First-principles data

crystal, case, theory, remark, result
non-crystalline In–Ga–Zn oxide with [In]:[Ga]:[Zn] = 2:2:1, "O atom (bonded to 1 In, 2 Ga and 1 Zn; 3.84 Å from the defect) at interstitial H (charge -1; as H on metal; nearest metals In at 1.9 Å, In at 2.0 Å, Ga at 2.8 Å, Ga at 3.0 Å and In at 3.3 Å)", HSE06 on r2SCAN geometries, such values missed their lab check; a learned potential made the glass; usually not the lowest form at this charge, ¹⁷O quadrupolar coupling constant C_Q 3.35 MHz
amorphous InGaZnO4, "O atom (bonded to 3 In; 1.93 Å from the defect) at interstitial H (charge -1; as a hydroxyl; nearest metals Ga at 2.3 Å, In at 2.8 Å, In at 2.9 Å, In at 3.2 Å and In at 3.3 Å)", DFT-r2SCAN, "such values missed their lab check; a learned potential made the glass; it may ionize in a larger cell; metals trap two of the electrons, and in HSE06 such forms are almost never as stable as charge +1", ¹⁷O quadrupolar coupling constant C_Q 4.03 MHz; quadrupolar asymmetry parameter ηQ 0.32